When AgAlCuPt (Pmmm) is calculated with PET-MAD-S 1.6 (machine-learned potential), the ΔHf is -0.38 eV atom⁻¹.
When CsAg3F6 (Cmmm) is calculated with r2SCAN meta-GGA, the ΔHf is -1.63 eV atom⁻¹.
When anti-K2NiF4-type Bi2Ca4O is calculated with SevenNet-0 (machine-learned potential), the ΔHf is -1.53 eV atom⁻¹.
We ran DFT-LDA on C6H12As2O8 (P-1) (remark: doubtful: it includes the strain energy of another functional's geometry) and found that its ΔHf is -0.73 eV atom⁻¹.
When Mo2N2RuV (Amm2) is calculated with DFT-LDA (remark: doubtful: it includes the strain energy of another functional's geometry), the ΔHf is -0.48 eV atom⁻¹.
When Hg2LiO4Tl (I-42m) is calculated with SevenNet-0+D3(BJ) (machine-learned potential), the ΔHf is -0.76 eV atom⁻¹.
When CNb (F-43m) is calculated with DFT-LDA (remark: doubtful: it includes the strain energy of another functional's geometry), the ΔHf is 0.06 eV atom⁻¹. In the lab, CNb (face-centred cubic, Fm-3m) shows a formation enthalpy of -140.6 kJ/mol.
We ran MACE-MPA-0 (machine-learned potential) on CaO9Sr2Zr3 (Pm) and found that its ΔHf is -3.40 eV atom⁻¹.
We ran PET-MAD-S 1.6+D3(BJ) (machine-learned potential) on ordered Ba0.5Sr0.5GaF5 (Imm2) and found that its ΔHf is -3.39 eV atom⁻¹.
When Co2GeIn (Fm-3m) is calculated with WC, the ΔHf is 0.05 eV atom⁻¹.
We ran r2SCAN meta-GGA on Cu3W (Immm) and found that its ΔHf is 0.46 eV atom⁻¹.
We ran r2SCAN meta-GGA on FeGaMnV (P-43m) (remark: doubtful: the cell isn't fully relaxed) and found that its ΔHf is -0.16 eV atom⁻¹.
When Hf2Rh3Y2 (R-3m) is calculated with TM (remark: doubtful: it includes the strain energy of another functional's geometry), the ΔHf is -0.71 eV atom⁻¹.
We ran DFT-LDA on Ti2VSSe5 (P3m1) (remark: doubtful: it includes the strain energy of another functional's geometry) and found that its ΔHf is -1.08 eV atom⁻¹.
When CdRhF6 (P-31c) is calculated with DFT (PBEsol), the ΔHf is -1.76 eV atom⁻¹.
When CNNa (R3m) is calculated with PET-OMat-S (machine-learned potential), the ΔHf is -0.19 eV atom⁻¹. In experiments on CNNa (Fm-3m), the formation enthalpy is -22.47 kcal/mol (298 K).
We ran HSE06 hybrid DFT on La2PtPd (Pmc21) (remark: doubtful: it includes the strain energy of another functional's geometry) and found that its ΔHf is -1.15 eV atom⁻¹.
We ran MACE-MPA-0 (machine-learned potential) on PbGeTeO6 (P-6c2) and found that its ΔHf is -1.50 eV atom⁻¹.
When CaCoGa4Pt2 (R-3m) is calculated with DFT (PBEsol), the ΔHf is -0.57 eV atom⁻¹.
When NbSe5Te3W3 (P3m1) is calculated with DFT (PBEsol) (remark: doubtful: it includes the strain energy of another functional's geometry), the ΔHf is -0.39 eV atom⁻¹.
We ran r²SCAN+D3(BJ) on ordered Al0.5In0.25Ga0.25Se0.5S0.5 (Cm) (Cm ordering, 67% unlike pairs) and found that its ΔHf is -0.79 eV atom⁻¹.
When ordered CuGaSeTe0.5S0.5 (P1) is calculated with DFT (PBEsol), the ΔHf is -0.42 eV atom⁻¹.
We ran DFT-LDA on CaCdO2 (P4/nmm) and found that its ΔHf is -2.35 eV atom⁻¹.
We ran HSE06 hybrid DFT on BaSrSeTe (R3m) and found that its ΔHf is -2.12 eV atom⁻¹.
When Ta4Ga3Al (Pmm2) is calculated with PET-OMat-S (machine-learned potential), the ΔHf is -0.17 eV atom⁻¹.
When CaCd2MgSc8Zn4 (P2/m) is calculated with DFT (PBEsol), the ΔHf is -0.17 eV atom⁻¹.
When CuAlO2 (I-42d) is calculated with r2SCAN meta-GGA, the ΔHf is -2.14 eV atom⁻¹.
When ordered W0.5Mo0.5S0.25Te1.75 (P3m1) is calculated with rev-vdW-DF2, the ΔHf is -0.20 eV atom⁻¹.
We ran rev-vdW-DF2 on CGeSi6 (Cmm2) (remark: doubtful: it includes the strain energy of another functional's geometry) and found that its ΔHf is 0.28 eV atom⁻¹.
When Fe3O3S2Sr2 (Pbam) is calculated with DFT (PBEsol), the ΔHf is -1.51 eV atom⁻¹.
When CoNi3Pt2Si6 (P4mm) is calculated with MACE-MPA-0 (machine-learned potential), the ΔHf is -0.46 eV atom⁻¹.
We ran DFT-LDA on HgMgS3Zn (P3m1) and found that its ΔHf is -0.87 eV atom⁻¹.